First-principles data

N12 gives the neutral Ru vacancy (V_Ru) in Ca3Ru4Ge4 (space group I-43m, cubic) (44-site supercell) an electronic density of states near the Fermi level (within about 0.4 eV) of 0.517 states/eV per atom. r²SCAN gives a neutral Ga vacancy (next to 3 P and 1 S) in In2Ga3P3S3 (space group Pm) (33-atom cell) (remark: doubtful) a total spin magnetic moment of the cell of 0.333 μ_B and a maximum local spin moment of 0.148 μ_B. r²SCAN+SOC predicts that the TaWMo2(010) surface (space group Immm, orthorhombic) (9.0 Å thick) has a work function of 4.69 eV. HISS gives AgAlS2 (silver aluminum sulfide) (space group P3m1, trigonal) a computed maximum bandgap in the neighbourhood of the Fermi energy of 3.458 eV and a computed HOMO-LUMO energy gap ΔE_HL of 3.458 eV. In the lab, AgAlS2 (chalcopyrite, I-42d) shows a band gap of 3.13 eV.